Calculated properties

formula & space group & theory & remark & θ$_D$ from elastic constants [K] \\
\hline
Cs2RbRhF6 & R-3 & PET-MAD-S 1.6 (machine-learned potential) & doubtful & 228.0 \\
Mg2TaIn & P4/mmm & HSE06 & - & 350.6 \\
rhombohedral Zn$_3$CdS$_2$Se$_2$ & R3m & PBEsol & - & 269.2 \\
tetragonal InCd$_2$LiS$_4$ & I$\bar{4}$2m & PBEsol & - & 233.0 \\
tetragonal RuWVTa & P4mm & HSE06 & - & 392.4 \\
hexagonal Cu$_2$Ti & P6/mmm & PBEsol & - & 418.1 \\
RbLiTe & P-6m2 & PBEsol & - & 186.4 \\
In3Al2P4Sb & Imm2 & PET-OMAD-S (machine-learned potential) & - & 298.7 \\
Ca5Bi2O2 & P4/mmm & PBEsol & - & 299.2 \\
tetragonal AlPtPd$_2$ & P4/mmm & r²SCAN & - & 310.4 \\
Li2ZnSc2Se4S & Cm & PET-OMat-S+D3(BJ) (machine-learned potential) & - & 179.4 \\
orthorhombic W$_5$Nb$_3$ & Pmm2 & PBEsol & - & 303.2 \\